Simulation summary

DFT (PBEsol) run on α-diplatinum silicide (remark: doubtful: it includes the strain energy of another functional's geometry) finished: formation enthalpy = -0.74 eV atom⁻¹ [measured: formation enthalpy -213.4 kJ/mol]
PBE+D3 run on BiSbSeTe2 (space group R3m), atomically thin sheet, 1 layer (remark: doubtful: it includes the strain energy of another functional's geometry) finished: formation enthalpy = -0.13 eV atom⁻¹
DFT (PBEsol) run on BCT-zinc(II) oxide finished: formation enthalpy = -1.44 eV atom⁻¹ [measured: ZnO (zincite, P63mc): formation enthalpy -348.3 kJ/mol (298 K)]
r2SCAN meta-GGA run on MoSeTe (space group P-3m1) (remark: doubtful: it includes the strain energy of another functional's geometry) finished: formation enthalpy = -0.51 eV atom⁻¹